GGA-PBEsol run on monoclinic Ge₄Ni₇PdSi₄ (space group No. 6), +1.6% uniaxial strain along [001] finished: average volume per atom = 12.9 A^3/atom
GFN1-xTB (tight binding) run on Al3P2As (space group Imm2) finished: average volume per atom = 21.4 A^3/atom
GGA-PBEsol run on tetragonal MoN₂V (space group No. 123), at 2.5 GPa finished: average volume per atom = 9.2 A^3/atom
r²SCAN run on tetragonal Co₂Pt₃Si₁₀ (space group No. 139), at 1.5 GPa finished: average volume per atom = 14.3 A^3/atom